Simulation summary

saddle point for the gas-phase InCl3 + PH3 → In(PH2)Cl2 + HCl protonolysis reaction, on the S = 0 spin surface by ωB97X-D3(BJ) -> length of the breaking In–Cl bond 2.61 angstrom, Mayer bond order of the breaking In–Cl bond 0.48, length of the breaking H–P bond 1.76 angstrom, Mayer bond order of the breaking H–P bond 0.43, d(In–P) of the forming bond 2.49 angstrom, forming-bond In-P Mayer BO 0.81
association complex formed by InCl3 and BBr3 in the gas phase before they exchange ligands to yield InBrCl2 and BBr2Cl, 2S+1 = 1 by ωB97X-D3(BJ) -> r_In–Cl (bond cleaved in the reaction) 2.30 angstrom, Mayer bond order of the In–Cl bond broken in the reaction 1.00, r_B–Br (bond cleaved in the reaction) 1.93 angstrom, Mayer bond order of the B–Br bond broken in the reaction 1.19, indium–bromine distance for the bond that the reaction forms 2.82 angstrom, bond order (Mayer) of the In–Br bond formed on going from reactants to products 0.29